DFT results

| Crystal | Case | Theory | Remark | ICOHP_avg,before of retained O–Sn back bonds for surface O that ends up bonded to 1 added H [eV] | Average O-Sn back-bond ICOHP after surface modification (unbroken bonds, surface O with 1 added H) [eV] |
|---|---|---|---|---|---|
| HCl-covered rutile SnO₂(110) (0.8 HCl/nm², initially bare) | lateral cell area of 1.29 nm² | r2SCAN+rVV10 | from a provisional projection; sensitive to the slab's thickness | -6.07 | -4.13 |